- monolayer PbGeTe₂ in the SnS structure, Ge and Te on top, Pb and Te at the bottom, relaxed from a polar start: HSE06 on r2SCAN+rVV10 geometries (remark: not checked against measurements; another form is lower than the polar one) in-plane 2D polarization 272 pC/m, electrostatic potential step (vacuum above minus below) -0.708 V, effective charge of a metal atom over its polar displacement 5.2 e